Simulation summary

Au4CuIn2Sn (space group Pmm2), at 4 GPa
functional: GGA-PBEsol
electronic DOS in a window of about ±0.2 eV centered on the Fermi energy: 0.334 states/eV per atom

Li1 Mg1 Pt1 Sn1 (space group F-43m)
functional: DFT-LDA
electronic DOS in a window of about ±0.2 eV centered on the Fermi energy: 0.264 states/eV per atom
average v<sub>F</sub>: 9.852 10⁵ m/s
Voigt–Reuss–Hill shear modulus: 48.13 GPa
isotropic Young's modulus in the Voigt–Reuss–Hill (VRH) scheme: 125.1 GPa
single-crystal elastic constant C11: 134.5 GPa
single-crystal elastic constant C12: 88.69 GPa

R8 germanium (space group R-3), +0.8% biaxial strain in the (0001) plane
functional: GFN1-xTB (tight binding)
remark: doubtful: the average over energy may be far from the value at the Fermi level itself, and can even change the other way
electronic DOS in a window of about ±0.2 eV centered on the Fermi energy: 0.087 states/eV per atom

CoO2, sheet, +1.6% uniaxial strain in its plane, at right angles to a shortest lattice vector
functional: DFT-LDA
electronic DOS in a window of about ±0.2 eV centered on the Fermi energy: 0.805 states/eV per atom

Fe1 Ni1 Pt2 (space group P4/mmm)
functional: r²SCAN
electronic DOS in a window of about ±0.2 eV centered on the Fermi energy: 0.576 states/eV per atom
average v<sub>F</sub>: 4.318 10⁵ m/s
spin polarization P close to the Fermi level: -53.55 %
max. atomic spin moment m<sub>s</sub>: 3.462 μ_B

Cu3Ti-type Cu<sub>3</sub>Sn
functional: GGA-PBE
electronic DOS in a window of about ±0.2 eV centered on the Fermi energy: 0.272 states/eV per atom

α-diplatinum silicide, +0.5% biaxial strain in the (001) plane
functional: r²SCAN
electronic DOS in a window of about ±0.2 eV centered on the Fermi energy: 0.252 states/eV per atom
average v<sub>F</sub>: 10.49 10⁵ m/s
E<sub>strain</sub>: 0.746 meV atom⁻¹
mean biaxial stress (tension positive): 1.518 GPa

ReSeTe, sheet
functional: r²SCAN
electronic DOS in a window of about ±0.2 eV centered on the Fermi energy: 0.672 states/eV per atom